First-principles data

crystal; system; functional; remark; energy of the pre-reaction complex relative to the gas-phase molecule and the bare glass [eV]
organosilicate glass (SiCOH) with two methyl groups to three Si (modelled as Si27C18O45H54); reaction Si-CH3 + NH3 → Si-NH2 + CH4 of one molecule with one Si-CH3 bond, at one 1.83 Å bond picked for a low transition state, with the attacked Si bonded to 3 O and 1 C, and the leaving C to 3 H and 1 Si at angles of 110°, 110° and 113° to the bond; r²SCAN on r²SCAN+rVV10 geometries; "not checked against measurements; the glass is a bond-switching model"; 0.53
amorphous Si₃₆N₂₂C₂₈H₅₄ (SiCN:H, [H] = 39 at.%); reaction Si-N + H2S → Si-SH + H-N of one molecule with one Si-N bond, one typical scissile bond (1.73 Å), attack at Si bearing 2 N and 2 C, leaving-group N attached to 1 H and 2 Si at 121° and 123° to the scissile bond; PBE0-D3(BJ) on r²SCAN+rVV10 geometries; "not checked against measurements; the glass is a bond-switching model"; -0.42
hydrogenated amorphous silicon carbide (a-SiC:H, 42 at.% H, Si₄₀C₄₄H₆₀ cell); reaction Si-H + NH3 → Si-NH2 + H2 of one molecule with one Si-H bond, r(Si–H) = 1.49 Å, one bond selected for low E_TS, attacked Si CN = 1 (H) + 3 (C), leaving H CN = 1 (Si); r²SCAN on r²SCAN+rVV10 geometries; "not checked against measurements; the glass is a bond-switching model"; -0.13